Formula & Symmetry & Theory & Mean atomic volume [Å3/atom] \\
\hline
ZnInGa2As3Te & #36 & r²SCAN & 25.6 \\
Lu7HfW11SbO48 & #1 & r²SCAN & 19.9 \\
Sc6Ni12Pt4Si7 & F-43m & r²SCAN & 13.6 \\
HfHg & #129 & r²SCAN & 21.9 \\
ordered IrGa0.5Al0.5 & #225 & r²SCAN & 13.6 \\
Ti2TaMo3Ru & Pnma & r²SCAN & 15.6 \\
Cs2Ni3C14Bi4 & #175 & r²SCAN & 19.8 \\
ZnHfTe & #129 & PBEsol & 20.7 \\
Sr5Pt6Ga6 & #229 & r²SCAN & 22.1 \\
Mg15TiV4O20 & #11 & r2SCAN+U & 9.5 \\
YPt4Ge3 & #123 & PBEsol & 17.5 \\
Hf12PbGe4C6Bi & #174 & r²SCAN & 16.5 \\
PbTi7Si16O48 & #3 & r2SCANh & 11.7 \\
Mg7Be16N15 & #12 & r²SCAN & 7.6 \\
Li2Ag8Be5Ge4SiS20 & I-4 & HSE06 & 19.4 \\
HfMo6S14Cl12 & #166 & r2SCAN+D4 & 24.7 \\
MgHfPd2Cd & C2/m & r²SCAN & 17.8 \\
Lu3Cu5In2O10 & #12 & r²SCAN & 14.3 \\
Sc8InSe6S6 & Pm & r²SCAN & 23.2 \\
MgHg10TcTe4S8 & #1 & r2SCAN+rVV10 & 27.9 \\
Th2InSb & #225 & r2SCAN+rVV10 & 28.7 \\
Sc4C2SCl & #166 & r²SCAN & 15.6 \\
Co2GaSb & #12 & r²SCAN & 14.7 \\
olivine-type Mg2GeSe4 & - & r²SCAN & 23.9 \\